DFT results

Crystal, Case, Method, Remark, Result
monoclinic zirconia, "substitutional Cu on the Zr site, charge -2, spin 1/2, about C1 symmetry, nucleus: Cu with 4 O at 1.91 to 2.10 Å, part of the defect and with the most spin", PBEsol on HSE06 geometries, "transition-metal guests' couplings missed their lab check; much of the isotropic part may be the PAW potential's error; the orbital term is left out, and may be large", isotropic hyperfine coupling constant a_iso for ⁶³Cu -223 MHz
Si-N bond-breaking reaction in wet etching of silicon nitride by aqueous HF plus H3O⁺ (cluster model Si(NH2)3-NHSi(NH2)3), "explicit solvation by 3 extra waters, 1 molar etchant in preassociated form, associative channel", ωB97M-V/C-PCM//B3LYP-D4, "this method missed its lab check; in ωB97M-V/SMD it lies below a neighboring minimum, so is no barrier from that side", "Gibbs energy of the sixth transition state relative to the separated reactants (H transfer, 25 °C) -125.1 kJ/mol"
gaseous GaMe2(SiH3)⁻, "doublet, anion of: dimethyl(silyl)gallium", ωB97X-D3(BJ), -, center-to-ligand Ga-C separation 2.032 Å; Ga–Si separation 2.435 Å; ∠C–Ga–C 110 deg; angle C-Ga-Si 111 deg
"a-InGaZnO4 (low density, 5.53 g/cc)", "24 In atoms, quenched sample no. 5, free of defects", LAK on r2SCAN geometries, "such values missed their lab check, which had only other elements; a learned potential made the glass", absolute indium-115 quadrupolar coupling C_Q averaged over all indium atoms 200 MHz; mean absolute ¹¹⁵In C_Q of the 12 InO5 sites 218 MHz; mean absolute ¹¹⁵In C_Q of the 11 InO6 sites 173 MHz